* TS1 for Al–As cleavage by HF in the AlAs cluster model Al(OH)$_2$(H$_2$O)-AsH$_2$ in aqueous solution, 3 further explicit waters, etchant at 1 mol/L, a path on which the metal first binds the new group; at this point: Al-F forms and 2 H transfers: B3LYP-D4/C-PCM Al–As distance to the leaving group 2.465 Å, absolute value of the imaginary frequency 121 cm⁻¹, internuclear distance of the nascent Al–F bond 2.373 Å, angle between the incoming and leaving groups at the reaction center 84 degrees